{"compound": "Tc4Al6Sm6Sr9O35", "space_group": "Immm", "method": "r²SCAN", "E_f [eV/atom]": -3.10}
{"compound": "At", "space_group": "Cmcm", "system": "without spin polarization", "method": "r²SCAN+rVV10", "E_f [eV/atom]": -0.02}
{"compound": "Ti2SiN4", "space_group": "P2_1/m", "method": "r²SCAN", "E_f [eV/atom]": -1.45}
{"compound": "AcAgS2", "space_group": "R-3m", "method": "r²SCAN+rVV10", "E_f [eV/atom]": -1.49}
{"compound": "La2Mo2N5", "space_group": "P4/mmm", "method": "r²SCAN", "E_f [eV/atom]": -1.15}
{"compound": "KSrTaTcO6", "space_group": "Cmmm", "method": "r²SCAN", "E_f [eV/atom]": -2.69}
{"compound": "Nb4Cr3Cu3", "space_group": "Cm", "method": "r²SCAN", "E_f [eV/atom]": 0.05}
{"compound": "VBiO4", "space_group": "C222_1", "method": "r²SCAN", "E_f [eV/atom]": -2.08}